Ru2Al3 [I4/mmm], indium at the aluminum position (In_Al) (next to 9 Al and 5 Ru), 1 in 27 | DFT-PBE (remark: doubtful: it includes the strain energy of another functional's geometry) | substitution energy 1.97 eV